crystal & symmetry & system & functional & remark & result & experimental value \\
\hline
Fe₅Co₄Ni & P4/mmm & - & PBEsol & - & average DOS within approximately ±0.2 eV of the Fermi level 0.977 states/eV per atom; spin polarization around the Fermi energy -72.14 %; largest single-site spin moment (m_max) 2.709 μB & - \\
Mn₂CrCo & Pmm2 & - & PBE & - & average DOS within approximately ±0.2 eV of the Fermi level 1.241 states/eV per atom; mean Fermi speed 2.636 10⁵ m/s & - \\
Re₃B & Cmcm & - & SCAN & - & average DOS within approximately ±0.2 eV of the Fermi level 0.516 states/eV per atom & - \\
ordered Hf₀.₅Zr₀.₅C & P4/mmm & -3.6% axial strain in the [001] direction & PW91 & - & average DOS within approximately ±0.2 eV of the Fermi level 0.130 states/eV per atom & - \\
Ge₂SiC₃ & Cm & - & PBEsol & - & average DOS within approximately ±0.2 eV of the Fermi level 0.223 states/eV per atom & - \\
TaSi3C4 & P3m1 & - & PBE & - & average DOS within approximately ±0.2 eV of the Fermi level 0.298 states/eV per atom; G_Hill 119.0 GPa; Hill Young's modulus EH 299.1 GPa; elastic stiffness coefficient c11 421.1 GPa; elastic stiffness coefficient c12 105.7 GPa; elastic stiffness coefficient c13 79.33 GPa & - \\
NaMoO₂ & R3̄m & (112̄0) in-plane biaxial strain of +0.75% & PBEsol & - & average DOS within approximately ±0.2 eV of the Fermi level 0.263 states/eV per atom; mean Fermi speed 6.309 10⁵ m/s; strain energy per atom 1.029 meV atom⁻¹; average in-plane stress (σxx + σyy)/2 (tensile > 0) 2.482 GPa & - \\
ordered Cs₀.₇₅Rb₀.₂₅ & Fm3̄m & (111) in-plane biaxial strain of +1% & r²SCAN & - & average DOS within approximately ±0.2 eV of the Fermi level 0.992 states/eV per atom; mean Fermi speed 4.738 10⁵ m/s & - \\
cobalt monoaluminide & R3̄m & - & LDA & - & average DOS within approximately ±0.2 eV of the Fermi level 0.918 states/eV per atom; mean Fermi speed 2.563 10⁵ m/s; spin polarization around the Fermi energy -39.33 %; largest single-site spin moment (m_max) 1.249 μB & - \\
LaCu₂ & P6/mmm & - & r²SCAN+D3(BJ) & - & average DOS within approximately ±0.2 eV of the Fermi level 0.581 states/eV per atom; mean Fermi speed 5.690 10⁵ m/s & - \\
ordered Hf₀.₂Zr₀.₈N & I4/m & -1.5% axial strain in the [001] direction & LDA & - & average DOS within approximately ±0.2 eV of the Fermi level 0.301 states/eV per atom; strain energy per atom 5.384 meV atom⁻¹; σ_uniaxial (tensile > 0) -10.13 GPa & - \\
elemental potassium & Fm3̄m & - & r²SCAN+rVV10 & - & average DOS within approximately ±0.2 eV of the Fermi level 0.730 states/eV per atom; mean Fermi speed 8.580 10⁵ m/s; ħω_p (directional average) 4.286 eV; ρ0λ averaged over transport directions 22.58 10⁻¹⁶ Ω m² & K (bcc, Im-3m): plasma energy 3.72 eV (optical) \\
Ga₂InAsSb₂ & P3m1 & - & r²SCAN+SOC & - & average DOS within approximately ±0.2 eV of the Fermi level 0.044 states/eV per atom & - \\
TaWS₄ & P6̄m2 & (0001) in-plane biaxial strain of +2%, no out-of-plane cell relaxation & rev-vdW-DF2 & - & average DOS within approximately ±0.2 eV of the Fermi level 0.406 states/eV per atom; strain energy per atom 12.92 meV atom⁻¹; average in-plane stress (σxx + σyy)/2 (tensile > 0) 5.277 GPa & - \\
Mn₂PI & P3m1 & - & PBEsol & not the ground state & average DOS within approximately ±0.2 eV of the Fermi level 0.858 states/eV per atom; mean Fermi speed 2.227 10⁵ m/s; spin polarization around the Fermi energy -40.34 %; largest single-site spin moment (m_max) 3.902 μB & - \\
MoCo₂ & Fd3̄m & lattice parameters set to NbCo₂ values & LDA (VWN) & - & average DOS within approximately ±0.2 eV of the Fermi level 1.773 states/eV per atom; spin polarization around the Fermi energy -18.55 %; largest single-site spin moment (m_max) 0.548 μB & - \\
HfMoN2 & P-3m1 & -1.6% biaxial strain in the (11-20) plane & PBEsol & - & average DOS within approximately ±0.2 eV of the Fermi level 0.300 states/eV per atom; mean Fermi speed 3.656 10⁵ m/s & - \\
lithium indate & P4/mmm & input structure in space group P4mm & TPSS & - & average DOS within approximately ±0.2 eV of the Fermi level 0.083 states/eV per atom & - \\
ordered Hf₀.₅Ti₀.₅VSi₂ & Pm & [100]–[010] shear strain: +3% & PBEsol & - & average DOS within approximately ±0.2 eV of the Fermi level 0.639 states/eV per atom; strain energy per atom 4.367 meV atom⁻¹; shear stress component 3.271 GPa & - \\
D022 NbPd₃ & I4/mmm & lattice parameters set to NbAl₃ values & LDA & - & average DOS within approximately ±0.2 eV of the Fermi level 0.528 states/eV per atom; mean Fermi speed 4.558 10⁵ m/s & - \\
Zr₂TiPdSi₄ & Pm & +3% axial strain in the [001] direction & PBEsol & - & average DOS within approximately ±0.2 eV of the Fermi level 0.417 states/eV per atom; strain energy per atom 3.859 meV atom⁻¹; σ_uniaxial (tensile > 0) 2.504 GPa & - \\
AuC₆ & P6/mmm & at 12 gigapascals & GFN1-xTB (tight binding) & - & average DOS within approximately ±0.2 eV of the Fermi level 0.288 states/eV per atom & - \\
Y2Pd2Pb & P4/mbm & +1% uniaxial strain along [001], other dimensions held & PBEsol & doubtful & average DOS within approximately ±0.2 eV of the Fermi level 0.561 states/eV per atom; strain energy per atom 0.786 meV atom⁻¹ & - \\
AlB2-type vanadium diboride & - & - & WC & - & average DOS within approximately ±0.2 eV of the Fermi level 0.403 states/eV per atom; mean Fermi speed 4.947 10⁵ m/s & - \\